Simulation summary

Task: estimate the r2SCAN meta-GGA result for BaSi₂ (space group I4₁/amd).
Answer: shear elastic modulus 18 GPa and modulus of elasticity 48 GPa

Q: What does HSE06 hybrid DFT give for Sn₈Ni₆Co₃Ti₈Li₃ (space group R3m)?
A: The computed min. direct gap is 0.81 eV.